* unsupported 8-cation-layer HfO2 (100) slab cleaved from the tetragonal P42/nmc phase, Miller indices refer to a 3.6 × 3.6 × 5.2 Å cell, 2×1 supercell, clean surfaces: LDA on r2SCAN+rVV10 geometries (remark: not checked against measurements) energy of the crystal that it was cut from relative to the bulk monoclinic (P21/c) phase 114.6 meV per cation